DFT results

At the MACE-MPA-0 (machine-learned potential) level, the trigonal ZnCd2MgS4 (11-20) surface [P3m1] (10.0 Å thick) shows a surface formation energy of 0.33 J/m2. At the r²SCAN level, the (0001) surface of Li3Al2 [R-3m] (18.8 Å film) (remark: doubtful: it includes the strain energy of another functional's geometry) shows a surface formation energy of 2.07 J/m2. According to GGA-PBE, the body-centered cubic V (311) surface (5.0 Å thick) has a surface formation energy of 2.77 J/m2. Experiment gives V (bcc, Im-3m) a mean surface energy of 2.5 J/m². According to GGA-PBEsol, the orthorhombic ordered Hf0.5Ti0.5Si (010) surface [Pmc2_1] (5.1 Å thick) has a surface formation energy of 2.59 J/m2.